According to WC, BaIr2P2 [I4/mmm] has a DOS near EF (about ±0.2 eV) of 0.526 states/eV per atom.
At the HSE06 level, ScCo2ZnGe2 [P-3m1] shows a DOS near EF (about ±0.2 eV) of 0.387 states/eV per atom.
At the MS2 level, TlGe2Sb [I-42d] shows a DOS near EF (about ±0.2 eV) of 0.103 states/eV per atom.
At the optB88-vdW level, Ni3SnN [Pm-3m] (-3% biaxial strain in the (111) plane) shows a DOS near EF (about ±0.2 eV) of 0.760 states/eV per atom, a strain energy of 10.87 meV atom⁻¹ and an average in-plane stress (σxx + σyy)/2 (tensile > 0) of -5.038 GPa.
At the HISS level, BaSrAuAg [F-43m] shows a DOS near EF (about ±0.2 eV) of 0.678 states/eV per atom, an average electron speed at the Fermi level of 5.643 10⁵ m/s, a VRH shear modulus G of 13.63 GPa, a Young's modulus (Voigt–Reuss–Hill average) of 35.37 GPa, a second-order elastic constant C11 of 49.34 GPa and a second-order elastic constant C12 of 19.10 GPa.
At the vdW-DF2 level, MoCu4 [I4/m] shows a DOS near EF (about ±0.2 eV) of 1.011 states/eV per atom.
At the r²SCAN level, GaSb3As4 [P-3m1] (on the lattice of GaAl3As4) shows a DOS near EF (about ±0.2 eV) of 0.375 states/eV per atom.
According to HSE06, Sr2RuGa [R3m] (+1.5% biaxial strain in the (0001) plane) has a DOS near EF (about ±0.2 eV) of 0.642 states/eV per atom, an average electron speed at the Fermi level of 4.854 10⁵ m/s, a strain energy of 5.389 meV atom⁻¹ and an average in-plane stress (σxx + σyy)/2 (tensile > 0) of 1.575 GPa.
At the WC level, L12 Pt3Ag [Pm-3m] (+1.6% uniaxial strain along [001]) shows a DOS near EF (about ±0.2 eV) of 0.943 states/eV per atom and an average electron speed at the Fermi level of 4.184 10⁵ m/s.
At the HSE06 level, CdPb2As2 [R-3m] (on the lattice of CdSn2As2) shows a DOS near EF (about ±0.2 eV) of 0.235 states/eV per atom.
According to HSE06, L21 MnPd2Ge has a DOS near EF (about ±0.2 eV) of 0.330 states/eV per atom, a spin polarization P close to the Fermi level of -4.16 % and a largest local magnetic moment (spin contribution) of 4.426 μB.
At the HSE06 level, RuCuZnSn [F-43m] shows a DOS near EF (about ±0.2 eV) of 0.417 states/eV per atom, an average electron speed at the Fermi level of 7.465 10⁵ m/s and a Voigt-Reuss-Hill Poisson ratio ν_VRH of 0.427.
At the v2-sregTM level, MoRu [Pm-3m] (remark: doubtful) shows a DOS near EF (about ±0.2 eV) of 1.538 states/eV per atom, a spin polarization P close to the Fermi level of 25.82 % and a largest local magnetic moment (spin contribution) of 0.500 μB.
At the LDA level, Co4Zn [I4/m] (at 16 GPa) shows a DOS near EF (about ±0.2 eV) of 1.272 states/eV per atom, a spin polarization P close to the Fermi level of -62.95 % and a largest local magnetic moment (spin contribution) of 1.331 μB.
According to PBEsol, Zr2RuSi2 [Immm] (+1% uniaxial strain along [001]) has a DOS near EF (about ±0.2 eV) of 0.567 states/eV per atom, a strain energy of 1.437 meV atom⁻¹ and an applied uniaxial stress (σ > 0 for tension) of 2.790 GPa.
According to HSE06, Zr2InN [R3m] has a DOS near EF (about ±0.2 eV) of 0.343 states/eV per atom and an average electron speed at the Fermi level of 5.068 10⁵ m/s.